Simulation summary

formula, case, functional, remark, "O 1s binding energy shift without final-state effects, relative to the O average in the defect-free film [eV]", initial-state O 1s core-level shift (CLS) from the same atom's binding energy in the pristine structure [eV]
non-crystalline InGaZnO₄, "O atom (neighbours Zn at 1.92 Å (which has 4 O), In at 2.08 Å (5 O), In at 2.08 Å (5 O); 3.91 Å from the defect) at an O vacancy (charge 0; the missing O was bonded to 2 In and 2 Zn; nearest metals In at 1.4 Å, Zn at 1.8 Å, In at 2.4 Å, Zn at 2.8 Å and In at 3.8 Å)", DFT-r2SCAN, not checked against measurements; a learned potential made the glass; with the core hole its sign may differ, -0.48, -0.59